First-principles data

According to PBEsol ΔSCF on r²SCAN+rVV10 geometries, a surface O atom (bonded to Hf, and to Hf of the adsorbate; accepting an H bond from O; level with the adsorbate-free surface's top heavy atom) beside the adsorbed product of the step O-Hf(NMe2)3* + O → O-Hf(NMe2)2(NMeCH2)* + OH (earlier: Hf(NMe2)4 binds at O-H and loses NMe2 as HNMe2) on (-111)-oriented monoclinic HfO2 after surface hydroxylation (2.3 × 10¹⁴ terminal and 2.3 × 10¹⁴ bridging OH groups/cm²) (surface concentration Γ = 0.76 nm⁻²) (remark: its lab check passed, but had no case like this; the product may have lower forms) has an O 1s binding energy (referenced to the vacuum level of the adsorbate-free surface, calibrated to one measured line) of 535.05 eV and a ΔBE(O 1s) vs. the substrate peak of -0.30 eV. At the PBEsol ΔSCF on r²SCAN+rVV10 geometries level, a surface O atom (bonded to H and Si; donating an H bond to S; 1.3 Å below the adsorbate-free surface's top heavy atom) beside reacted EtSH (split into C3H8S (with CH3 from the slab, with no bond to the surface) and H (on O)) on α-cristobalite SiO2(101) slab carrying 4.9 OCH3 per nm² of surface (surface concentration Γ = 0.61 nm⁻²) (remark: its lab check passed, but had no case like this; other products may be lower) shows an O 1s binding energy (referenced to the vacuum level of the adsorbate-free surface, calibrated to one measured line) of 536.51 eV and a ΔBE(O 1s) vs. the substrate peak of -0.35 eV. At the RPBE ΔSCF on r²SCAN+rVV10 geometries level, an O atom (in C4CrO4; bonded to C; one of 3 alike) of reacted Cr(CO)6 (split into C4CrO4 (on Ir), CO2 (with O from the slab, with no bond to the surface) and CO (on Ir)) on Ir(111), with a quarter layer of O in fcc hollows (2×2) (coverage 0.98 per nm²) (remark: its lab check passed, but had no case like this; other products may be lower) shows an O 1s binding energy (referenced to the Fermi level, calibrated to one measured line) of 531.99 eV. At the HSE06 ΔSCF on r²SCAN+rVV10 geometries level, a surface O atom (bonded to H and Zr; accepting an H bond from O; 0.4 Å above the adsorbate-free surface's top heavy atom) beside intact adsorbed MeSO3H on hydroxylated monoclinic ZrO2 (-111) facet with 4.5 μ-OH groups per nm² (surface concentration Γ = 0.75 nm⁻²) (remark: its lab check passed, but had no case like this; at best metastable, as a reacted form is lower; a bond of the surface opens) shows an O 1s binding energy (referenced to the vacuum level of the adsorbate-free surface, calibrated to one measured line) of 535.34 eV and a ΔBE(O 1s) vs. the substrate peak of 0.70 eV. At the r²SCAN ΔSCF on r²SCAN+rVV10 geometries level, a surface O atom (bonded to 4 La; 0.7 Å below the adsorbate-free surface's top heavy atom) beside reacted SiHMe3 (split into C3H9Si (on O) and H (on La)) on clean (0001) surface of hexagonal La2O3 (surface concentration Γ = 0.83 nm⁻²) (remark: its lab check passed, but had no case like this; other products may be lower; a little less sure, as it converged slowly) shows an O 1s binding energy (referenced to the vacuum level of the adsorbate-free surface, calibrated to one measured line) of 533.12 eV. At the PBEsol ΔSCF on r²SCAN+rVV10 geometries level, an O atom (in a molecule with no bond to the surface; bonded to C; accepting 2 H bonds from O) of intact adsorbed tBuCOOH on hydroxylated α-Al2O3(0001), with 15.3 bridging OH per nm² (coverage 0.73 per nm²) shows an O 1s binding energy (referenced to the vacuum level of the adsorbate-free surface, calibrated to one measured line) of 536.43 eV and a ΔBE(O 1s) vs. the substrate peak of 2.09 eV. At the PBEsol ΔSCF on r²SCAN+rVV10 geometries level, a surface O atom (bonded to H and 5 Mg; donating 2 H bonds to O; level with the adsorbate-free surface's top heavy atom) beside reacted hexafluoroacetylacetone (enol) (split into C5HF6O2 (on Mg) and H (on O)) on bare MgO(100) (coverage 0.71 per nm²) (remark: its lab check passed, but had no case like this; other products may be lower) shows an O 1s binding energy (referenced to the vacuum level of the adsorbate-free surface, calibrated to one measured line) of 536.38 eV and a ΔBE(O 1s) vs. the substrate peak of 2.34 eV. According to PBEsol ΔSCF on r²SCAN+rVV10 geometries, a surface O atom (bonded to 4 Zn; level with the adsorbate-free surface's top heavy atom) beside reacted ClF3 (split into ClF2 (on O and Zn) and F (on Zn)) on clean (10-10) surface of wurtzite ZnO (surface concentration Γ = 0.75 nm⁻²) (remark: its lab check passed, but had no case like this; other products may be lower) has an O 1s binding energy (referenced to the vacuum level of the adsorbate-free surface, calibrated to one measured line) of 535.19 eV and a ΔBE(O 1s) vs. the substrate peak of -0.43 eV. At the r²SCAN ΔSCF on r²SCAN+rVV10 geometries level, an O atom (bonded to C, and to Si of the surface; accepting an H bond from O) of intact adsorbed hexafluoroacetylacetone (enol) on clean β-Si3N4(0001) slab (surface concentration Γ = 0.67 nm⁻²) (remark: its lab check passed, but had no case like this; the surface is metastable, as it has a lower form; at best metastable, as a reacted form is lower) shows an O 1s binding energy (referenced to the vacuum level of the adsorbate-free surface, calibrated to one measured line) of 538.14 eV. At the HSE06 ΔSCF on r²SCAN+rVV10 geometries level, a surface O atom (bonded to 2 H and Ga; 0.1 Å below the adsorbate-free surface's top heavy atom) beside intact adsorbed MoF6 on hydroxylated β-Ga2O3(010), with 5.8 terminal OH and 5.8 bridging OH per nm² (coverage 0.73 per nm²) (remark: its lab check passed, but had no case like this; at best metastable, as a reacted form is lower; a bond of the surface opens) shows an O 1s binding energy (referenced to the vacuum level of the adsorbate-free surface, calibrated to one measured line) of 539.76 eV and a ΔBE(O 1s) vs. the substrate peak of 4.01 eV. According to RPBE ΔSCF on r²SCAN+rVV10 geometries, an O atom (in Cl3MoO; bonded to Mo) of the adsorbed product of the step MoOCl4 → MoOCl3* + Cl* on Pt(111) (clean surface) (surface concentration Γ = 0.94 nm⁻²) (remark: its lab check passed, but had no case like this; the program warned about the relaxation's electronic state; the product may have lower forms) has an O 1s binding energy (referenced to the Fermi level, calibrated to one measured line) of 530.18 eV. According to r²SCAN ΔSCF on r²SCAN+rVV10 geometries, an O atom (in CH3O3S, which has no bond to the surface; bonded to S; accepting an H bond from N, accepting an H bond from O; one of 3 alike) of reacted MeSO3H (split into CH3O3S (with no bond to the surface) and H (on N)) on non-crystalline Si2N2O with 1.7 NH2, 3.4 OH and 3.4 NH terminations per nm² (surface concentration Γ = 0.85 nm⁻²) (remark: its lab check passed, but had no case like this; one small patch, and a learned potential made the glass; the surface is metastable, as it has a lower form; other products may be lower) has an O 1s binding energy (referenced to the vacuum level of the adsorbate-free surface, calibrated to one measured line) of 536.19 eV, a ΔBE(O 1s) vs. the substrate peak of -0.16 eV, an initial-state part of BE(O 1s) − BE(substrate O 1s) of -0.59 eV and a relaxation contribution to the O 1s chemical shift with respect to the substrate peak of 0.43 eV. At the PBEsol ΔSCF on r²SCAN+rVV10 geometries level, a surface O atom (bonded to H and 3 Y; 0.5 Å below the adsorbate-free surface's top heavy atom) beside reacted EtSH (split into C2H5S (on Y) and H (on O)) on fluorinated bixbyite Y2O3(111) slab with 3.1 bridge-site F atoms per nm² of surface (surface concentration Γ = 0.52 nm⁻²) (remark: its lab check passed, but had no case like this; other products may be lower) shows an O 1s binding energy (referenced to the vacuum level of the adsorbate-free surface, calibrated to one measured line) of 536.77 eV and a ΔBE(O 1s) vs. the substrate peak of 2.55 eV. According to LAK ΔSCF on r²SCAN geometries, an O atom (bonded to 3 Hf at 1.95 to 2.21 Å; 3.3 Å from the defect's centre; 4.3 Å into the amorphous HfO2 from the electrode's outer plane) at Cl on O's site (2.4 Å into the amorphous HfO2 from the electrode's outer plane) in a stack of amorphous layers of HfO2 and SiO2 between TiN(001) contacts with 1.7 × 10¹⁴ cm⁻² of additional oxygen (remark: atoms' shifts narrowly missed their lab check; one small model of the interface; the stack has a lower, rebuilt form; includes a wider rearrangement of the stack; the oxide's binding energies are probably too high) has an O 1s BE (vs. EF, calibrated to one measured line) of 532.15 eV.